Computed values

## CoAg [R-3m], neutral Co vacancy, 32-atom cell, Co-rich
SevenNet-0 (machine-learned potential) results
formation enthalpy: 0.24 eV

## Zr3N4 [I41/amd], neutral Cu interstitial, 28-atom cell, N-rich
PBE results
formation enthalpy: 2.43 eV

## GaAs [I-4m2], neutral As vacancy, under -3% of biaxial strain in the (001) plane, 32-atom cell, As-rich
PBEsol results
remark: doubtful
formation enthalpy: 2.36 eV

## ordered WGe0.25Si1.75 [#38], neutral Si vacancy (VSi) (site 4 of 5), 24-atom cell, from the pure elements
r2SCAN results
formation enthalpy: 2.65 eV

## HfZrSi2O8 [#119], neutral Si vacancy (VSi) (site 2 of 2), 36-atom cell, from the pure elements
PBE results
formation enthalpy: 14.74 eV

## Y2GeSiO7 [#8], neutral O vacancy (VO) (site 5 of 5), 33-atom cell, from the pure elements
SevenNet-0 (machine-learned potential) results
formation enthalpy: 6.47 eV

## TaW2Mo2N5 [#187], neutral Mo vacancy (VMo), 40-atom cell, from the pure elements
r2SCAN results
formation enthalpy: -0.83 eV

## InAlAsSb [Pmm2], neutral Al vacancy, 32-atom cell, from the pure elements
PET-OMAD-S (machine-learned potential) results
formation enthalpy: 2.33 eV